When BiTa2S7 (space group P21/m) is calculated with r²SCAN+rVV10, the density is 5.94 g/cm³, the energy above competing phases is 63 meV/atom, the cohesive energy is 4.89 eV/atom and the states at Fermi level is 0.14 per eV per atom.
When Ba2YTaO6 (space group I4/m) is calculated with DFT (r2SCAN), the formation energy is -3.48 eV per atom.
We ran DFT (r2SCAN) on Y3Si (space group Cmcm) and found that its largest atomic moment is 0.24 μB, its magnetisation is 0.00 T, its size of the spin polarisation at Fermi level is 0.00 % and its lead of parallel spins over the best other order is -14.2 meV per magnetic atom.
We ran r²SCAN+rVV10 on ZrSn2O4 (space group I4/mmm) and found that its density is 6.52 g/cm³, its energy above competing phases is 69 meV/atom and its cohesive energy is 5.87 eV/atom.
We ran DFT (r2SCAN) on TiMo2Ga (space group Fm-3m) and found that its volume is 15.4 Å³ per atom.
When HfZr3Re6Zn2 (space group P3m1) is calculated with DFT (r2SCAN), the bulk modulus is 210 GPa.
When CuAgBi (space group P63/mmc) is calculated with r²SCAN+rVV10, the net magnetic moment is 0.00 μB per atom.
When the (112) eta-manganese(II) nitride surface (space group I4/mmm) is calculated with DFT (r2SCAN), the surface energy is 1.54 J/m².
We ran r²SCAN+U+rVV10 on CuO (cupric oxide) (space group C2/c) and found that its net magnetic moment is 0.00 μB per atom.
We ran a test of r²SCAN+U's magnetic order (no splitting calculated) on Cu2PdO3 (space group C2/c) (remark: not an altermagnet) and found that its mean altermagnetic splitting in HSE06 is 0.000 eV.
We ran r²SCAN+rVV10 on GeMoO5 (space group Pnma) and found that its net magnetic moment is 0.00 μB per atom.
When CoMn2S3 (space group I-42d) is calculated with r²SCAN+rVV10, the largest atomic moment is 4.05 μB, the magnetisation is 0.20 T and the lead of parallel spins over the best other order is -246 meV per magnetic atom.
When the (104) face of CoSi (cobalt monosilicide) (space group P21/c) (no spin) is calculated with DFT (r2SCAN), the surface energy is 2.18 J/m².
When Fe4C (space group Cmmm) is calculated with r²SCAN with spin-orbit coupling, self-consistent, the self-consistent anisotropy constant K in r2SCAN is 0.39 MJ/m³ and the self-consistent anisotropy energy per magnetic atom in r2SCAN is 0.032 meV.
We ran DFT (r2SCAN) on Be6Al2O9 (space group P-31m) and found that its density is 3.28 g/cm³, its energy above competing phases is 61 meV/atom and its cohesive energy is 6.29 eV/atom.
When Ti2BS (space group P63/mmc) is calculated with DFT (PBEsol), the bulk modulus is 168 GPa.